First-principles data

HSE06 gives La3Zn3SiGe2 (R32) a polycrystalline P-wave velocity of 5.008 km s⁻¹, a polycrystalline shear wave velocity of 3.112 km s⁻¹ and an elastic Debye temperature θ_D of 358.6 K.
PBEsol predicts that Ga2Al2P3Sb (C2) has a polycrystalline P-wave velocity of 5.893 km s⁻¹, a polycrystalline shear wave velocity of 3.354 km s⁻¹ and an elastic Debye temperature θ_D of 395.2 K.